HfZrO4 [Pc], complex formed by a substitutional lanthanum impurity at the zirconium site and a substitutional strontium impurity at the hafnium site, polar orthorhombic phase, Hf and Zr in alternate (001) planes, charge 0, spin 1/2, about C1 symmetry, nucleus: Hf with 7 O at 2.06 to 2.23 Å, 3.19 Å from the atom with the most spin; HSE06 (remark: the defect's images may have set the spin's place; the isotropic part lacks core polarization); ¹⁷⁷Hf A-tensor eigenvalue of smallest magnitude -9.18 MHz; principal component of A(¹⁷⁷Hf) with the second-largest magnitude -9.58 MHz; ¹⁷⁷Hf principal hyperfine coupling constant (largest in magnitude) -10.6 MHz
monoclinic ZrO2 [P21/c], Ga on Zr's site next to Hf on Zr's site, charge 0, spin 1/2, about C1 symmetry, nucleus: Hf with 7 O at 2.04 to 2.27 Å, part of the defect, 5.76 Å from the atom with the most spin; HSE06 (remark: a lower, rearranged state exists; the isotropic part lacks core polarization); ¹⁷⁷Hf A-tensor eigenvalue of smallest magnitude -0.01 MHz; principal component of A(¹⁷⁷Hf) with the second-largest magnitude -0.04 MHz; ¹⁷⁷Hf principal hyperfine coupling constant (largest in magnitude) -0.06 MHz
m-HfO2, complex formed by a substitutional indium impurity at the hafnium site and a substitutional niobium impurity at the hafnium site, charge +1, spin 1/2, about C1 symmetry, nucleus: Hf with 7 O at 2.04 to 2.20 Å, 2.14 Å from the atom with the most spin; HSE06 (remark: the isotropic part lacks core polarization); ¹⁷⁷Hf A-tensor eigenvalue of smallest magnitude -17.2 MHz; principal component of A(¹⁷⁷Hf) with the second-largest magnitude -18.4 MHz; ¹⁷⁷Hf principal hyperfine coupling constant (largest in magnitude) -20.1 MHz
β-Si3N4, complex formed by a substitutional carbon impurity at the silicon site and a substitutional hafnium impurity at the silicon site, charge -3, spin 1/2, about C1 symmetry, nucleus: Hf with 5 N at 2.03 to 2.32 Å, part of the defect, 3.17 Å from the atom with the most spin; HSE06 (remark: the isotropic part lacks core polarization); ¹⁷⁷Hf A-tensor eigenvalue of smallest magnitude -7.24 MHz; principal component of A(¹⁷⁷Hf) with the second-largest magnitude 9.76 MHz; ¹⁷⁷Hf principal hyperfine coupling constant (largest in magnitude) -10.1 MHz
wurtzite AlN [P63mc], Ca on Al's site next to Hf on Al's site, charge -1, spin 1/2, about C1 symmetry, nucleus: Hf with 5 N at 2.01 to 2.89 Å, part of the defect and with the most spin; HSE06 (remark: hardly checked against measurements for such a metal; the orbital term is left out, and may be large; the isotropic part lacks core polarization); ¹⁷⁷Hf A-tensor eigenvalue of smallest magnitude 105 MHz; principal component of A(¹⁷⁷Hf) with the second-largest magnitude 108 MHz; ¹⁷⁷Hf principal hyperfine coupling constant (largest in magnitude) 170 MHz
alpha-quartz SiO2 [P3221], Hf on Si's site next to Hf on Si's site, charge -1, spin 1/2, about C1 symmetry, nucleus: Hf with 4 O at 1.95 to 1.98 Å, part of the defect and with the most spin; HSE06 (remark: hardly checked against measurements for such a metal; the orbital term is left out, and may be large; the isotropic part lacks core polarization); ¹⁷⁷Hf A-tensor eigenvalue of smallest magnitude 347 MHz; principal component of A(¹⁷⁷Hf) with the second-largest magnitude 356 MHz; ¹⁷⁷Hf principal hyperfine coupling constant (largest in magnitude) 388 MHz
HfSiO4 [I41/amd], B on Si's site next to F on O's site, charge +1, spin 1/2, about Cs symmetry, nucleus: Hf with 8 O at 2.10 to 2.31 Å, 4.01 Å from the atom with the most spin; HSE06 (remark: the isotropic part lacks core polarization); ¹⁷⁷Hf A-tensor eigenvalue of smallest magnitude -6.09 MHz; principal component of A(¹⁷⁷Hf) with the second-largest magnitude -8.19 MHz; ¹⁷⁷Hf principal hyperfine coupling constant (largest in magnitude) -8.64 MHz
α-Al2O3 [R-3c], Hf on Al's site next to a vacancy of Al, charge +2, spin 2, about C1 symmetry, nucleus: Hf with 6 O at 1.93 to 2.22 Å, part of the defect, 4.4 Å from the atom with the most spin; HSE06 (remark: the ground state is unsure; the isotropic part lacks core polarization); ¹⁷⁷Hf A-tensor eigenvalue of smallest magnitude -0.49 MHz; principal component of A(¹⁷⁷Hf) with the second-largest magnitude -0.66 MHz; ¹⁷⁷Hf principal hyperfine coupling constant (largest in magnitude) -0.76 MHz